formula; space group; functional; remark; result
MnGa2Te3S; P1; r²SCAN+rVV10 and PBEsol+U; signs depend on the cell's orientation; "piezoelectric matrix element d21 (strain-charge form) 2.0 pC/N; piezoelectric matrix element d22 (strain-charge form) -1.9 pC/N; piezoelectric matrix element d23 (strain-charge form) 0.5 pC/N; piezoelectric matrix element d24 (strain-charge form) -0.2 pC/N; piezoelectric matrix element d25 (strain-charge form) 0.9 pC/N; piezoelectric matrix element d26 (strain-charge form) -0.4 pC/N"
hilgardite-1A (Ca2B5O9Cl·H2O); -; r²SCAN; signs depend on the cell's orientation; "piezoelectric matrix element d31 (strain-charge form) 2.1 pC/N; piezoelectric matrix element d32 (strain-charge form) 0.5 pC/N; piezoelectric matrix element d33 (strain-charge form) -6.6 pC/N; piezoelectric matrix element d34 (strain-charge form) -6.2 pC/N; piezoelectric matrix element d35 (strain-charge form) 1.2 pC/N; piezoelectric matrix element d36 (strain-charge form) 2.6 pC/N"
monoclinic ordered BaTe0.5Se2.5; Cm, #8; r²SCAN+rVV10 and r²SCAN; signs depend on the cell's orientation; "piezoelectric matrix element d31 (strain-charge form) 2.9 pC/N; piezoelectric matrix element d32 (strain-charge form) 0.0 pC/N; piezoelectric matrix element d33 (strain-charge form) -2.1 pC/N; piezoelectric matrix element d35 (strain-charge form) -1.3 pC/N"
monoclinic AlSrSiN3; P21, #4; r²SCAN; signs depend on the cell's orientation; "piezoelectric matrix element d34 (strain-charge form) 3.5 pC/N; piezoelectric matrix element d36 (strain-charge form) -3.7 pC/N"
Ho(CH3ON)2(HCO2)3; C2; r²SCAN; signs depend on the cell's orientation; "piezoelectric matrix element d34 (strain-charge form) -2.4 pC/N; piezoelectric matrix element d36 (strain-charge form) -4.9 pC/N"
triclinic Ni2ZnAsO6; P1, #1; r²SCAN+U and HSE06; signs depend on the cell's orientation; "piezoelectric matrix element d11 (strain-charge form) 1.6 pC/N; piezoelectric matrix element d12 (strain-charge form) -0.7 pC/N; piezoelectric matrix element d13 (strain-charge form) -0.6 pC/N; piezoelectric matrix element d14 (strain-charge form) 0.7 pC/N; piezoelectric matrix element d15 (strain-charge form) -23.1 pC/N; piezoelectric matrix element d16 (strain-charge form) 9.7 pC/N"
orthorhombic LiO3; Imm2, #44; r²SCAN and HSE06; signs depend on the cell's orientation; "piezoelectric matrix element d15 (strain-charge form) 5.5 pC/N; piezoelectric matrix element d24 (strain-charge form) -15.9 pC/N; piezoelectric matrix element d31 (strain-charge form) 2.5 pC/N; piezoelectric matrix element d32 (strain-charge form) 1.0 pC/N; piezoelectric matrix element d33 (strain-charge form) -2.5 pC/N"
orthorhombic BaS3; P21212, #18; r²SCAN+rVV10 and r²SCAN; signs depend on the cell's orientation; "piezoelectric matrix element d14 (strain-charge form) 3.7 pC/N; piezoelectric matrix element d25 (strain-charge form) 2.7 pC/N; piezoelectric matrix element d36 (strain-charge form) 0.3 pC/N"
orthorhombic ordered GeSe0.5S0.5; Pmc21, #26; r²SCAN+rVV10 and r²SCAN; signs depend on the cell's orientation; "piezoelectric matrix element d15 (strain-charge form) -2.4 pC/N; piezoelectric matrix element d24 (strain-charge form) -0.6 pC/N; piezoelectric matrix element d31 (strain-charge form) 2.2 pC/N; piezoelectric matrix element d32 (strain-charge form) 0.1 pC/N; piezoelectric matrix element d33 (strain-charge form) -11.9 pC/N"
triclinic ordered Zr0.5Ti0.5O2; P1, #1; r²SCAN; signs depend on the cell's orientation; "piezoelectric matrix element d21 (strain-charge form) -1.2 pC/N; piezoelectric matrix element d22 (strain-charge form) -1.3 pC/N; piezoelectric matrix element d23 (strain-charge form) 0.7 pC/N; piezoelectric matrix element d24 (strain-charge form) -3.9 pC/N; piezoelectric matrix element d25 (strain-charge form) -0.4 pC/N; piezoelectric matrix element d26 (strain-charge form) -0.3 pC/N"
ZnBeSi2N4; I-4; r²SCAN; signs depend on the cell's orientation; "piezoelectric matrix element d14 (strain-charge form) 0.4 pC/N; piezoelectric matrix element d15 (strain-charge form) 0.8 pC/N; piezoelectric matrix element d31 (strain-charge form) 0.5 pC/N; piezoelectric matrix element d36 (strain-charge form) 0.5 pC/N"
tetragonal Zn2SiS4; I-42m, #121; r²SCAN; signs depend on the cell's orientation; "piezoelectric matrix element d14 (strain-charge form) 2.5 pC/N; piezoelectric matrix element d36 (strain-charge form) 5.3 pC/N"
triclinic V2MgO2F6; P1, #1; r²SCAN+U and HSE06; signs depend on the cell's orientation; "piezoelectric matrix element d21 (strain-charge form) -0.1 pC/N; piezoelectric matrix element d22 (strain-charge form) -0.2 pC/N; piezoelectric matrix element d23 (strain-charge form) 0.0 pC/N; piezoelectric matrix element d24 (strain-charge form) -0.4 pC/N; piezoelectric matrix element d25 (strain-charge form) -8.1 pC/N; piezoelectric matrix element d26 (strain-charge form) -11.6 pC/N"
cubic Al6Sr4O12S; I-43m, #217; r²SCAN; signs depend on the cell's orientation; piezoelectric matrix element d14 (strain-charge form) 16.8 pC/N
tetragonal Cu2BiLaO2S2; P4mm, #99; r²SCAN; signs depend on the cell's orientation; "piezoelectric matrix element d15 (strain-charge form) -70.5 pC/N; piezoelectric matrix element d31 (strain-charge form) -0.4 pC/N; piezoelectric matrix element d33 (strain-charge form) -5.1 pC/N"
tetragonal BeCdTe2; P-4m2, #115; r²SCAN+rVV10 and r²SCAN; signs depend on the cell's orientation; "piezoelectric matrix element d15 (strain-charge form) -0.5 pC/N; piezoelectric matrix element d31 (strain-charge form) 0.1 pC/N"
MgAl2TeSe3; P1; r²SCAN+rVV10 and r²SCAN; signs depend on the cell's orientation; "piezoelectric matrix element d11 (strain-charge form) -1.0 pC/N; piezoelectric matrix element d12 (strain-charge form) 0.7 pC/N; piezoelectric matrix element d13 (strain-charge form) -0.3 pC/N; piezoelectric matrix element d14 (strain-charge form) 4.5 pC/N; piezoelectric matrix element d15 (strain-charge form) -0.8 pC/N; piezoelectric matrix element d16 (strain-charge form) 0.2 pC/N"
triclinic Sn4Sr4O11; P1, #1; r²SCAN; signs depend on the cell's orientation; "piezoelectric matrix element d31 (strain-charge form) 2.7 pC/N; piezoelectric matrix element d32 (strain-charge form) -2.8 pC/N; piezoelectric matrix element d33 (strain-charge form) 5.4 pC/N; piezoelectric matrix element d34 (strain-charge form) 0.3 pC/N; piezoelectric matrix element d35 (strain-charge form) 1.3 pC/N; piezoelectric matrix element d36 (strain-charge form) -17.6 pC/N"
triclinic ordered Hf0.5Ti0.5O2; P1, #1; r²SCAN; signs depend on the cell's orientation; "piezoelectric matrix element d11 (strain-charge form) 0.3 pC/N; piezoelectric matrix element d12 (strain-charge form) -2.2 pC/N; piezoelectric matrix element d13 (strain-charge form) 0.5 pC/N; piezoelectric matrix element d14 (strain-charge form) 5.4 pC/N; piezoelectric matrix element d15 (strain-charge form) -1.0 pC/N; piezoelectric matrix element d16 (strain-charge form) 17.5 pC/N"
tetragonal Ca4Sb2Te; I-42d, #122; r²SCAN+rVV10 and r²SCAN; signs depend on the cell's orientation; "piezoelectric matrix element d14 (strain-charge form) 8.2 pC/N; piezoelectric matrix element d36 (strain-charge form) 9.8 pC/N"
LaYCu2O2S2; P4mm; r²SCAN; signs depend on the cell's orientation; "piezoelectric matrix element d15 (strain-charge form) -47.8 pC/N; piezoelectric matrix element d31 (strain-charge form) -2.1 pC/N; piezoelectric matrix element d33 (strain-charge form) 2.0 pC/N"
tetragonal BeZnS2; I-42d, #122; r²SCAN; signs depend on the cell's orientation; "piezoelectric matrix element d14 (strain-charge form) -0.1 pC/N; piezoelectric matrix element d36 (strain-charge form) -0.5 pC/N"
trigonal AlGaZnF6; P312, #149; r²SCAN; signs depend on the cell's orientation; "piezoelectric matrix element d14 (strain-charge form) 9.5 pC/N; piezoelectric matrix element d22 (strain-charge form) -11.7 pC/N"
tetragonal GaInZnTe4; I-4, #82; r²SCAN+rVV10 and r²SCAN; signs depend on the cell's orientation; "piezoelectric matrix element d14 (strain-charge form) 4.3 pC/N; piezoelectric matrix element d15 (strain-charge form) 1.6 pC/N; piezoelectric matrix element d31 (strain-charge form) 0.5 pC/N; piezoelectric matrix element d36 (strain-charge form) 2.7 pC/N"
monoclinic MoO3; Pc, #7; r²SCAN+rVV10 and r²SCAN; signs depend on the cell's orientation; "piezoelectric matrix element d11 (strain-charge form) -107 pC/N; piezoelectric matrix element d12 (strain-charge form) 41.6 pC/N; piezoelectric matrix element d13 (strain-charge form) 62.1 pC/N; piezoelectric matrix element d15 (strain-charge form) 15.9 pC/N; piezoelectric matrix element d24 (strain-charge form) 238 pC/N; piezoelectric matrix element d26 (strain-charge form) -40.6 pC/N"
B4C; Cm; r²SCAN; signs depend on the cell's orientation; "piezoelectric matrix element d31 (strain-charge form) -0.1 pC/N; piezoelectric matrix element d32 (strain-charge form) 0.3 pC/N; piezoelectric matrix element d33 (strain-charge form) 0.1 pC/N; piezoelectric matrix element d35 (strain-charge form) -0.6 pC/N"
LaScGe2O7; C2; r²SCAN; signs depend on the cell's orientation; "piezoelectric matrix element d14 (strain-charge form) 5.4 pC/N; piezoelectric matrix element d16 (strain-charge form) 1.3 pC/N; piezoelectric matrix element d21 (strain-charge form) 1.2 pC/N; piezoelectric matrix element d22 (strain-charge form) -4.1 pC/N; piezoelectric matrix element d23 (strain-charge form) -1.5 pC/N; piezoelectric matrix element d25 (strain-charge form) 4.4 pC/N"
monoclinic ordered Bi2Te2.5S0.5; Cm, #8; r²SCAN+rVV10 and r²SCAN; signs depend on the cell's orientation; "piezoelectric matrix element d31 (strain-charge form) -4.3 pC/N; piezoelectric matrix element d32 (strain-charge form) 8.5 pC/N; piezoelectric matrix element d33 (strain-charge form) -6.4 pC/N; piezoelectric matrix element d35 (strain-charge form) -15.6 pC/N"
orthorhombic Zn2NF; Pna21, #33; r²SCAN; signs depend on the cell's orientation; "piezoelectric matrix element d15 (strain-charge form) -4.0 pC/N; piezoelectric matrix element d24 (strain-charge form) -3.9 pC/N; piezoelectric matrix element d31 (strain-charge form) -0.1 pC/N; piezoelectric matrix element d32 (strain-charge form) 3.5 pC/N; piezoelectric matrix element d33 (strain-charge form) 5.7 pC/N"
triclinic Sn2B2O5; P1, #1; r²SCAN; signs depend on the cell's orientation; "piezoelectric matrix element d11 (strain-charge form) -2.2 pC/N; piezoelectric matrix element d12 (strain-charge form) 0.0 pC/N; piezoelectric matrix element d13 (strain-charge form) -1.2 pC/N; piezoelectric matrix element d14 (strain-charge form) 6.0 pC/N; piezoelectric matrix element d15 (strain-charge form) -0.7 pC/N; piezoelectric matrix element d16 (strain-charge form) -8.1 pC/N"
monoclinic Hf2P2O12S; Cc, #9; r²SCAN; signs depend on the cell's orientation; "piezoelectric matrix element d31 (strain-charge form) 0.0 pC/N; piezoelectric matrix element d32 (strain-charge form) 0.0 pC/N; piezoelectric matrix element d33 (strain-charge form) -0.1 pC/N; piezoelectric matrix element d35 (strain-charge form) 1.5 pC/N"
LiNbO3-type TiNiO3; -; r²SCAN+U and HSE06; signs depend on the cell's orientation; "piezoelectric matrix element d15 (strain-charge form) 30.1 pC/N; piezoelectric matrix element d22 (strain-charge form) 6.0 pC/N; piezoelectric matrix element d31 (strain-charge form) 0.2 pC/N; piezoelectric matrix element d33 (strain-charge form) 4.8 pC/N"